Simulation summary

Formula & Symmetry & Case & Method & Remark & Result \\
\hline
Ba2 O6 Sb1 Sc1 & Fm-3m & Sn-for-Sb substitution (Sn_{Sb}), 1 in 4 & r2SCAN & - & cell parameter a 8.247 Å; average distance from the impurity site to the 6 nearest atoms 2.064 Å; relative variation of the volume per atom 0.964 % \\
C2 N1 Ta1 Zr2 & P3m1 & Si-for-C substitution (Si_{C}) (next to 3 Ta and 3 Zr), 1 in 8 & r2SCAN & - & cell parameter a 3.307 Å; lattice parameter c 8.041 Å; average distance from the impurity site to the 6 nearest atoms 2.486 Å; relative variation of the volume per atom 4.747 % \\
Ag2 Al3 La2 & C2/m & - & r2SCAN & - & cell parameter a 10.99 Å; unit cell dimension b 4.611 Å; lattice parameter c 6.870 Å \\
breyite (monocalcium silicate) & - & Sb-for-Si substitution (Sb_{Si}) (site 1 of 3), 1 in 6 & HSE06 & - & cell parameter a 6.697 Å; unit cell dimension b 6.833 Å; lattice parameter c 9.332 Å; average distance from the impurity site to the 4 nearest atoms 1.959 Å; relative variation of the volume per atom 3.781 % \\
Fe2 Mn2 Ni1 & Cm & - & PBEsol & - & cell parameter a 4.204 Å; unit cell dimension b 2.427 Å; lattice parameter c 10.05 Å; mass per unit volume 9.165 g/cm³; mean distance to the closest neighbouring atom 2.372 Å; mean interatomic distance between nickel and its 12 nearest neighbouring atoms 2.455 Å \\
copper(II) tantalate & P-1 & - & HSE06 & not the ground state & cell parameter a 3.858 Å; unit cell dimension b 5.171 Å; lattice parameter c 6.473 Å; mass per unit volume 7.655 g/cm³; mean distance to the closest neighbouring atom 1.871 Å; min. internuclear distance 1.798 Å \\
W2MoVTe8 & Pmm2 & Ga substituting for W (site 1 of 2), 1 in 4 & r2SCAN+rVV10 & - & cell parameter a 3.568 Å; unit cell dimension b 14.32 Å; lattice parameter c 6.224 Å; average distance from the impurity site to the 6 nearest atoms 2.738 Å; relative variation of the volume per atom 2.854 % \\
Au1 Fe1 O6 Sr2 & R-3 & La-for-Sr substitution (La_{Sr}), 1 in 6 & r2SCAN & not the ground state & cell parameter a 5.643 Å; lattice parameter c 13.49 Å; average distance from the impurity site to the 9 nearest atoms 2.627 Å; relative variation of the volume per atom 0.849 % \\
Co3 Fe1 Sc4 & - & (100) film, about 9 Å thick ({110} on the underlying cubic axes) & PBEsol & - & cell parameter a 4.343 Å; unit cell dimension b 12.25 Å; mean distance to the closest neighbouring atom 2.556 Å; vertical height h between the lowest and highest atoms 6.636 Å \\
NbAu2 & P6/mmm & V substituting for Nb, 1 in 9 & r2SCAN & - & cell parameter a 4.658 Å; lattice parameter c 2.742 Å; average distance from the impurity site to the 14 nearest atoms 2.982 Å; relative variation of the volume per atom -0.197 % \\
PdIn2 & C2/m & Sn substituting for In (11-fold site), 1 in 24 & r2SCAN & - & cell parameter a 6.328 Å; unit cell dimension b 12.78 Å; lattice parameter c 6.301 Å; average distance from the impurity site to the 11 nearest atoms 3.092 Å; relative variation of the volume per atom -0.083 % \\
Mg1 S2 Se2 Zn3 & Pm & - & r2SCAN & - & cell parameter a 5.572 Å; unit cell dimension b 3.944 Å; lattice parameter c 7.953 Å \\
TaMoS4 & Amm2 & - & r2SCAN+D3(BJ) & - & cell parameter a 12.26 Å; unit cell dimension b 3.248 Å; lattice parameter c 5.625 Å; mass per unit volume 6.006 g/cm³; mean distance to the closest neighbouring atom 2.433 Å; mean interatomic distance between tantalum and its 6 nearest neighbouring atoms 2.449 Å \\
As1 Nb1 O4 & Pc & - & HSE06 & - & cell parameter a 5.103 Å; unit cell dimension b 5.488 Å; lattice parameter c 5.682 Å \\
Hf2 Ru1 Ta1 & P4/mmm & Sc-for-Hf substitution (Sc_{Hf}), 1 in 16 & r2SCAN & - & cell parameter a 3.217 Å; lattice parameter c 7.127 Å; average distance from the impurity site to the 13 nearest atoms 2.998 Å; relative variation of the volume per atom 0.038 % \\
Al2 Hf1 Mg1 & P4/mmm & Cu-for-Mg substitution (Cu_{Mg}), 1 in 8 & r2SCAN & - & cell parameter a 4.174 Å; lattice parameter c 4.053 Å; average distance from the impurity site to the 12 nearest atoms 2.865 Å; relative variation of the volume per atom -1.549 % \\